DFT results

1. low-density a-InGaZnO₄ model with ρ = 4.75 g·cm⁻³, O atom (bonded to 2 In and 1 Zn; 3.76 Å from the defect) at an O vacancy holding two H (charge 0; as two H on metals; the missing O was bonded to 2 In, 1 Ga and 1 Zn; nearest metals In at 2.0 Å, Ga at 2.3 Å, In at 2.5 Å, Zn at 2.5 Å and Zn at 3.4 Å): HSE06 on r²SCAN geometries (remark: such values missed their lab check; a learned potential made the glass) ¹⁷O quadrupole coupling constant (C_Q) 5.18 MHz